DFT results

BaCuF7In (C2/c, #15) by HSE06 -> high-frequency dielectric constant 2.34, index of refraction 1.53, birefringence 0.064, reflectance R (hν < Eg) 0.044, electronic polarizability αe 10.5 Å³ per formula unit
La2ScTiO6 (P21/c) by HSE06 -> high-frequency dielectric constant 4.64, index of refraction 2.15, birefringence 0.020, reflectance R (hν < Eg) 0.134, electronic polarizability αe 17.0 Å³ per formula unit
CoO14S2Te2Y2 (P-1, #2) by HSE06 -> high-frequency dielectric constant 3.17, index of refraction 1.78, birefringence 0.101, reflectance R (hν < Eg) 0.079, electronic polarizability αe 28.7 Å³ per formula unit
AlNiO8W2 (P1, #1) by r²SCAN+U and HSE06 -> high-frequency dielectric constant 5.41, phonon contribution to the static permittivity 12.1, index of refraction 2.33, birefringence 0.221, reflectance R (hν < Eg) 0.159, electronic polarizability αe 17.6 Å³ per formula unit
Ruddlesden–Popper Cl2Cs2I2Sn (I4/mmm, #139) by HSE06 -> high-frequency dielectric constant 3.90, index of refraction 1.98, birefringence 0.010, reflectance R (hν < Eg) 0.108, electronic polarizability αe 34.1 Å³ per formula unit
AsTeY (Pnma, #62) by r²SCAN and r²SCAN+rVV10 -> high-frequency dielectric constant 18.0, phonon contribution to the static permittivity 6.37, index of refraction 4.25, birefringence 0.631, reflectance R (hν < Eg) 0.383, electronic polarizability αe 15.3 Å³ per formula unit
O8Sn3Zn2 (C2/m, #12) by r²SCAN -> high-frequency dielectric constant 3.97, phonon contribution to the static permittivity 5.80, index of refraction 1.99, birefringence 0.158, reflectance R (hν < Eg) 0.110, electronic polarizability αe 19.1 Å³ per formula unit
Na3Eu(CO3)3 (Ama2) by HSE06 -> high-frequency dielectric constant 2.50, index of refraction 1.58, birefringence 0.057, reflectance R (hν < Eg) 0.051, electronic polarizability αe 15.6 Å³ per formula unit
Al2Ba3S6 (C2/c, #15) by HSE06 -> high-frequency dielectric constant 4.35, index of refraction 2.09, birefringence 0.062, reflectance R (hν < Eg) 0.124, electronic polarizability αe 37.0 Å³ per formula unit
BaGa2S6Si (P1, #1) by HSE06 -> high-frequency dielectric constant 4.93, index of refraction 2.22, birefringence 0.057, reflectance R (hν < Eg) 0.144, electronic polarizability αe 31.5 Å³ per formula unit
B2Na3O6Sc (P2_1/c, #14) by r²SCAN -> high-frequency dielectric constant 2.88, phonon contribution to the static permittivity 7.59, index of refraction 1.70, birefringence 0.102, reflectance R (hν < Eg) 0.067, electronic polarizability αe 12.1 Å³ per formula unit
GaAl7N8 (Cm) by r²SCAN -> high-frequency dielectric constant 4.34, phonon contribution to the static permittivity 4.03, index of refraction 2.08, birefringence 0.042, reflectance R (hν < Eg) 0.123, electronic polarizability αe 21.2 Å³ per formula unit
Er3GaNiS7 (P6_3, #173) by HSE06 -> high-frequency dielectric constant 6.59, index of refraction 2.57, birefringence 0.061, reflectance R (hν < Eg) 0.193, electronic polarizability αe 37.0 Å³ per formula unit
Mg2MoO6Zn (R3, #146) by r²SCAN -> high-frequency dielectric constant 4.31, phonon contribution to the static permittivity 10.9, index of refraction 2.08, birefringence 0.165, reflectance R (hν < Eg) 0.122, electronic polarizability αe 13.6 Å³ per formula unit
PdAuF5 (P-1) by r²SCAN and HSE06 -> high-frequency dielectric constant 3.45, phonon contribution to the static permittivity 1.35, index of refraction 1.86, birefringence 0.329, reflectance R (hν < Eg) 0.090, electronic polarizability αe 11.3 Å³ per formula unit
AsCaLaS (R3m, #160) by HSE06 -> high-frequency dielectric constant 7.67, index of refraction 2.77, birefringence 0.210, reflectance R (hν < Eg) 0.220, electronic polarizability αe 17.5 Å³ per formula unit
C6Cs2IrLiN6 (Fm-3m, #225) by HSE06 -> high-frequency dielectric constant 2.54, index of refraction 1.59, birefringence 0.000, reflectance R (hν < Eg) 0.053, electronic polarizability αe 25.0 Å³ per formula unit
HgMgS2 (Pna2_1, #33) by HSE06 -> high-frequency dielectric constant 5.15, index of refraction 2.27, birefringence 0.025, reflectance R (hν < Eg) 0.151, electronic polarizability αe 13.4 Å³ per formula unit
Br4KTl (Pnna, #52) by HSE06 -> high-frequency dielectric constant 3.40, index of refraction 1.84, birefringence 0.006, reflectance R (hν < Eg) 0.088, electronic polarizability αe 22.3 Å³ per formula unit
Cs3Fe2Cl9 (P-3m1) by HSE06 -> high-frequency dielectric constant 3.38, index of refraction 1.84, birefringence 0.050, reflectance R (hν < Eg) 0.087, electronic polarizability αe 40.7 Å³ per formula unit
Ba4C2CuNaO10 (I-42m, #121) by HSE06 -> high-frequency dielectric constant 3.33, index of refraction 1.83, birefringence 0.060, reflectance R (hν < Eg) 0.085, electronic polarizability αe 27.3 Å³ per formula unit
O7V3Zn (P-1, #2) by HSE06 -> high-frequency dielectric constant 4.97, index of refraction 2.23, birefringence 0.647, reflectance R (hν < Eg) 0.145, electronic polarizability αe 16.9 Å³ per formula unit
Ca4CoO14Si4Zn (P-4, #81) by r²SCAN+U and HSE06 -> high-frequency dielectric constant 2.81, phonon contribution to the static permittivity 8.17, index of refraction 1.68, birefringence 0.015, reflectance R (hν < Eg) 0.064, electronic polarizability αe 27.4 Å³ per formula unit
La3O6V (Cmc2_1, #36) by r²SCAN+U and HSE06 -> high-frequency dielectric constant 4.04, phonon contribution to the static permittivity 15.8, index of refraction 2.01, birefringence 0.038, reflectance R (hν < Eg) 0.113, electronic polarizability αe 19.2 Å³ per formula unit
henmilite (B2Ca2CuH12O12) by r²SCAN and HSE06 (remark: has imaginary modes) -> high-frequency dielectric constant 2.54, index of refraction 1.59, birefringence 0.044, reflectance R (hν < Eg) 0.052, electronic polarizability αe 19.6 Å³ per formula unit, highest polar longitudinal optical phonon frequency 3804 cm^-1 [experiment: refractive index 1.615 (henmilite, at 589 nm, greatest principal value)]
As4Si3 (P-43m, #215) by HSE06 -> high-frequency dielectric constant 12.7, index of refraction 3.57, birefringence 0.000, reflectance R (hν < Eg) 0.316, electronic polarizability αe 28.8 Å³ per formula unit
BeSe2Zn (Cm, #8) by HSE06 -> high-frequency dielectric constant 5.83, index of refraction 2.41, birefringence 0.021, reflectance R (hν < Eg) 0.172, electronic polarizability αe 11.7 Å³ per formula unit
CSY2 (R-3m, #166) by HSE06 -> high-frequency dielectric constant 11.4, index of refraction 3.37, birefringence 0.315, reflectance R (hν < Eg) 0.294, electronic polarizability αe 14.1 Å³ per formula unit
O9TiV3 (Cc, #9) by r²SCAN+U and HSE06 -> high-frequency dielectric constant 4.65, phonon contribution to the static permittivity 23.0, index of refraction 2.16, birefringence 0.072, reflectance R (hν < Eg) 0.134, electronic polarizability αe 26.3 Å³ per formula unit
FInO4Se (C2/m, #12) by r²SCAN (remark: has imaginary modes) -> high-frequency dielectric constant 2.78, index of refraction 1.67, birefringence 0.066, reflectance R (hν < Eg) 0.063, electronic polarizability αe 9.33 Å³ per formula unit, highest polar longitudinal optical phonon frequency 986 cm^-1
AgCuGa2O4 (P-6m2, #187) by HSE06 -> high-frequency dielectric constant 4.91, index of refraction 2.22, birefringence 0.159, reflectance R (hν < Eg) 0.143, electronic polarizability αe 12.3 Å³ per formula unit
Mo2O12Y5 (Pmn2_1, #31) by r²SCAN+U and HSE06 -> high-frequency dielectric constant 4.45, phonon contribution to the static permittivity 11.2, index of refraction 2.11, birefringence 0.319, reflectance R (hν < Eg) 0.127, electronic polarizability αe 32.2 Å³ per formula unit